Calculated properties

[r2SCAN on r2SCAN+rVV10 geometries] clean Ir(111) surface, surface Ir atom (bonded to 9 Ir, and to O of the adsorbate; level with the adsorbate-free surface's top heavy atom; one of 2 alike) beside intact adsorbed acetylacetone (enol), surface concentration Γ = 0.98 nm⁻²: ground-state q_Bader(Ir) = 0.09 e, q_Bader(Ir) with the core hole (hole charge included) = -0.07 e, max–min spread in initial-state Ir 4f7/2 chemical shifts among like atoms = 0.20 eV